crystal & space group & system & measured & theory & remark & result \\
\hline
LaIrGe & P213 & - & LaIrGe (tI12 (LaPtSi), I41md): band gap 0 eV (a metal, no gap) & HSEsol+SOC & - & calculated band gap 0.00 eV \\
Rb3Bi & - & thin film exposing the (110) face, approximately 10 Å thick & - & vdW-DF3-opt1 & - & calculated band gap 0.00 eV \\
VIrGa & P-62m & (10-10) surface, slab thickness = 12.4 Å & - & r²SCAN & doubtful: the cells may be in different spin or electronic states, so their differences needn't come from the stated change & density of states within about 0.2 eV of the Fermi level 0.777 states/eV per atom \\
MnGaGe & P4/nmm & Zn incorporated on the Ga sublattice (Zn_{Ga}), site fraction 1/8 & - & r²SCAN+rVV10 & - & density of states within about 0.4 eV of the Fermi level 0.444 states/eV per atom; spin polarisation near the Fermi level -20.16 %; net spin moment of the cell 25.39 μB; largest spin moment on one atom 3.397 μB \\